First-principles data

SrCaSn2O6 in Imm2, on the lattice of SrPbSn2O6 / HSE06 / mean nearest-neighbor separation 2.152 Å / average distance from the Ca site to its 5 nearest neighbors 2.466 Å
rhombohedral HgPbF6 in #148 / PBE0 (remark: doubtful: it relaxed to a cell whose proportions differ from the given one's by over 8%) / volume 18.1 Å^3/atom